Computed values

Calculations on an I atom (bonded to Si of the surface) of reacted HfI4 (split into HfI2 (on Ni and Si), I (on Ni) and I (on Si)) on clean (010) face of orthorhombic NiSi (Pnma, shortest axis b) (coverage 0.89 per nm²) with r2SCAN on r2SCAN+rVV10 geometries (remark: the thin slab distorts; the surface is metastable, as it has a lower form; other products may be lower) yield a Bader charge of I (ground state) of -0.43 e, a Bader charge of I (with the core hole, counting its charge) of 0.01 e and an adsorbate's gain of Bader electrons with the core hole (which overstates the charge transfer) of 0.68.